Calculated properties

r2SCAN meta-GGA predicts that Zn on Al's site near the interface of amorphous Al2O3 on amorphous InGaZnO4 (4.9 Å into the amorphous Al2O3 from interface 2, at a site bonded to 5 O) (remark: one site in one model; the glass itself may hold the carrier; the same calculation in HSE06 missed its lab check) has a (0/-1) charge transition level above the VBM of amorphous InGaZnO<sub>4</sub> of 0.45 eV.

HSE06 hybrid DFT gives N in place of O with additional F near the interface of amorphous SiO<sub>2</sub> atop amorphous InGaZnO<sub>4</sub> in model 2 (1.5 Å into the amorphous InGaZnO4 from interface 1) (remark: one site in one model; one charge is only metastable; the glass itself may hold the carrier; the defect moves or rebonds away from this site; includes a wider rearrangement of the stack; an unsure charge correction; its depth differs with its charge; this method missed its lab check) a (+3/+2) charge transition level above the VBM of amorphous InGaZnO<sub>4</sub> of 2.64 eV.